DFT results

DFT (r2SCAN) gives antimony on the phosphorus site (next to 4 In) in In₇AlP₂As₆ [No. 25] (1/4 substitution) a substitution energy of 0.60 eV.

vdW-DF-C09 gives the (100) face of AgMnO₂ [No. 12] (film thickness 10.7 Å) (remark: not the ground state; doubtful: it includes the strain energy of another functional's geometry) a surface energy γ of 0.70 J/m².

DFT (r2SCAN) predicts that a neutral Rh vacancy (11-fold site) in ZrRh3Ge2 [P63/mmc] (36-atom cell) has an average outward breathing displacement of the defect's nearest neighbours of -0.069 Å and a largest host-atom relaxation distance of 0.166 Å.

hybrid DFT (HSE06) gives a neutral vacancy on the iodine sublattice (site 2 of 2) in digallium tetraiodide (GaI₂) [No. 5] (48-atom host supercell) an average outward breathing displacement of the defect's nearest neighbours of -0.241 Å and a largest host-atom relaxation distance of 1.571 Å.